Calculated properties

formula  space group  case  method  remark  ionization potential [eV]
SnBiSbTe4  R3m  ultrathin sheet, 1L  HSE  doubtful  5.22
TaPtSi2  Pmn2_1  (100) face, slab thickness = 7.0 Å  revPBE  -  4.47
InTe  P6_3/mmc  ultrathin sheet, 3 layers thick  PBEsol+D3  -  4.71
Y2O3  R-3c  (0001) face, slab thickness = 14.9 Å  GGA-PBE  -  3.43